Simulation summary

Within r2SCAN meta-GGA, interstitial K in GaAl7N8 (space group Cm) (an ordered alloy) (remark: this charge state isn't settled) is found to have a Bader charge of the K atom (defect charge +1) of 0.62 e and a Bader charge of the K atom (defect charge -1) of 0.62 e.
Within r²SCAN+rVV10, interstitial K in Al2SbAs (space group P-4m2) (an ordered alloy) is found to have a Bader charge of the K atom (defect charge +1) of 0.59 e.